Computed values

(101) surface of α-cristobalite SiO2 with 4.9 fluorine atoms per square nanometer, etch step (*O)2SiF2 + CH3F(g) → (*O)SiF3 + *OCH3 (CH3F breaking the Si-O back bond; once the site has reacted with 1 HF), simulation cell of 1.63 nm² by r2SCAN+rVV10 → highest occupied level of the slab (before the step, relative to vacuum) -9.26 eV, lowest unoccupied level of the slab (before the step, relative to vacuum) -2.27 eV, change in the cell's outward dipole (at the transition state, from the surface before the step) 0.29 e Å